Simulation summary

r²SCAN+rVV10 gives a gain peak (mostly the antisymmetric C-H stretch of CH3 bonded to N) in the infrared difference spectrum (after less before, reacting groups only, field normal to the surface, 20 cm-1 line width) of the step SiMe3(NMe2) → SiMe3* + NMe2* on bare InAs(110) (cell covering 1.6 square nanometres) (remark: not checked against measurements; the product may have lower forms) an infrared intensity gained (per cell, as that of one line of the same height) of 6.1 km/mol.
LC-ωPBE-D3(BJ)/SMD//B3LYP-D4 predicts that the aqueous reaction H2O2 + H6O5Si3 (SMILES O[Si]1(O)O[SiH2]O[SiH2]O1) → Si(OH)2(OOH)(OSiH2OSiH2OH) (un-ionized molecules at 1 M in pure water, without explicit solvation) (remark: checked against only a few measurements) has a Gibbs energy of reaction at 25 °C of 41.5 kJ/mol.
HSE06 on r²SCAN+rVV10 geometries predicts that zinc-blende-type AlN alloyed with Mg and Mo at cation fractions of 37.5% and 12.5%, respectively (stress-free, Al$_{24}$Mg$_{18}$Mo$_6$N$_{48}$ SQS supercell, one configuration) (remark: not checked against measurements; an electronic state is unsure; a structure has almost no gap, so the k-mesh may be too coarse) has an energy relative to the wurtzite phase of 3.2 meV per formula unit.
PBEsol on HSE06 geometries gives an N dangling bond (backed by three Ga) with O in place of the N (charge 0; 1.2 Å into the GaN from the interface at the N face (000-1) of GaN; nearest its centre are O at 0.0 Å, Ga at 1.9 Å and Ga at 1.9 Å) in a stack of Al$_2$O$_3$/GaN(0001) interface (remark: atoms' shifts narrowly missed their lab check; one small model of the interface; the glass has partly ordered) an initial-state O 1s binding-energy shift caused by the defect (one atom 3.6 Å from the defect's centre) of -0.08 eV.
r²SCAN+rVV10 gives the reaction Zr* + 4 F* + CO(g) → Zr vacancy + ZrF4(CO)(g) at a top Zr atom (originally bonded to 6 F) on ZrF$_4$ in amorphous form (simulation cell with a 1.39 nm² cross-section parallel to the surface) (remark: not checked against measurements; one site of one small amorphous model) an overall reaction energy per atom removed of 2.63 eV.
PBEsol on r²SCAN geometries predicts that vacancy-assisted hafnium migration in RuTi in Pm-3m (Hf_Ru + V_Ru start, lowest-energy pair with Hf on the Ti site, rich limits from the elemental phases or spontaneous vacancy formation, competing phases ignored) (remark: the same calculation in r2SCAN missed its lab check; a structure wasn't relaxed in its final electronic state; may not be converged with the cell's size; an upper bound; diffusion in real samples may be far faster) has an activation energy of diffusion with equilibrium vacancies (Ru-rich) of 6.45 eV and an activation energy of diffusion with equilibrium vacancies (Ti-rich) of 4.94 eV.
PBEsol ΔSCF on HSE06 geometries predicts that a Ge atom (bonded to 3 Si at 2.38 to 2.42 Å and 1 Ge at 2.43 Å; 3.8 Å from the defect's centre; 0.7 Å into the Si0.5Ge0.5 from the interface) at a Ge vacancy (charge -1; spin moment 1 μB; 3.5 Å into the Si0.5Ge0.5 from the interface) in a stack of commensurately grown Si$_{0.5}$Ge$_{0.5}$ on the (001) surface of silicon (remark: atoms' shifts narrowly missed their lab check; one small model of the interface) has an initial-state part of the Ge 2p shift (relative to the same atom without the defect) of -0.24 eV and a final-state (screening) part of the Ge 2p shift (relative to the same atom without the defect) of -0.06 eV.
HSE06 ΔSCF on r²SCAN geometries predicts that the point defect Pd$_{\mathrm{Si}}$ in 4H-SiC (4H polytype, charge +2, on the Si site with 4 C at 1.89 to 1.90 Å, atom: C with 3 Si at 1.90 Å and 1 Pd at 2.02 Å, 2.0 Å from the defect) (remark: such values missed their lab check; less sure, as charge may have moved towards the hole) has a core-level C 1s binding-energy shift (relative to the same site in the perfect crystal) of 1.72 eV and a core-level C 1s binding-energy shift (relative to the mean over C's sites in the perfect crystal) of 1.74 eV.